[r2SCAN] IrAl in Pm-3m, Ni substituting for Al (Ni_Al): Bader charge of Ni = 0.29 e, magnetic moment of Ni = 0.76 μB, relaxation volume = -2.1 Å³, shortest Ni-Ir distance = 2.61 Å, shortest Ni-Al distance = 2.95 Å
[r2SCAN] single interstitial Ni atom in a-Y2Si2O7, charge +1 e, most stable site in each amorphous cell, cell-averaged (remark: a learned potential made the glass): Bader charge of Ni = 0.69 e, net spin moment = 1 μB
[r²SCAN on r²SCAN+rVV10 geometries] pristine NiSi(010) in the Pnma setting with b as the smallest lattice parameter, surface Ni atom (bonded to 3 Si, and to Si of the adsorbate; 0.1 Å below the adsorbate-free surface's top heavy atom) beside intact adsorbed SiH2, coverage = 0.89/nm2 (remark: the thin slab distorts; the surface is metastable, as it has a lower form; at best metastable, as a reacted form is lower; a bond of the surface opens): Bader charge of Ni (ground state) = -0.48 e, Bader charge of Ni (with the core hole, counting its charge) = -0.11 e
[r2SCAN] single interstitial Ni atom in a-Hf2Si2O5N2, charge -1 e, most stable site in each amorphous cell, cell-averaged (remark: a learned potential made the glass): Bader charge of Ni = -0.17 e, net spin moment = 1 μB
[r2SCAN] ScAl in Pm-3m, Ni substituting for Sc (Ni_Sc): Bader charge of Ni = -1.84 e, magnetic moment of Ni = 0 μB, relaxation volume = -10.7 Å³, shortest Ni-Al distance = 2.56 Å
[r2SCAN] Ta4N5 in I4/m, Ni interstitial (Ni_i): Bader charge of Ni = 0.43 e, magnetic moment of Ni = 0 μB, relaxation volume = 4.5 Å³, shortest Ni-N distance = 1.88 Å